Simulation summary

Sn at the Σ9 (114)[1-10] symmetric tilt grain boundary in bcc Mo, one solute atom per 0.84 nm²; RPBE (remark: only its sign in r2SCAN was checked against measurements); ΔW_sep per solute atom (Rice-Wang), solute at the most stable site of either fracture surface, negative for embrittlement: -1.60 eV